We ran HSE06 on HfAl₂ZnN₄ [I-42m] and found that its lowest optical phonon at the zone centre (negative if imaginary) is 170.1 cm⁻¹. We ran WC on trinickel silicide (Ni₃Si) [Pm-3m] (+6.75% [110]/[001] shear strain) and found that its lowest optical phonon at the zone centre (negative if imaginary) is 176.8 cm⁻¹. When Al₂In₃P₄Sb [Imm2] is calculated with HSE06, the lowest optical phonon at the zone centre (negative if imaginary) is 47.33 cm⁻¹. When CuScS2 [I-42d] (+3.38% shear strain between [001] and [110]) is calculated with r2SCAN, the lowest optical phonon at the zone centre (negative if imaginary) is 65.74 cm⁻¹, the mean electronic relative permittivity is 7.568 and the long-wavelength refractive index (mean over directions) is 2.751.